Computed values

DFT-LDA gives Al2 Ga1 N3 (P-3m1) (at 4 GPa) a V/N of 8.3 Å³ per atom. r2SCAN+SOC predicts that Cd1 In1 Ir4 Si2 Sr4 (I4mm) has a V/N of 24.4 Å³ per atom.